Q: What does HSE06-D3(BJ)//r2SCAN+rVV10 give for the reaction Ga* + 3 F* + 2 HCl(g) → Ga vacancy + GaFCl2(g) + 2 HF(g) at a top Ga atom (originally bonded to 5 F) on amorphous-phase GaF₃ (1.39 nm² surface cell) (remark: r2SCAN+rVV10 missed its lab check on which materials etch; one site of one small amorphous model)?
A: The overall reaction energy per removed atom is 1.86 eV.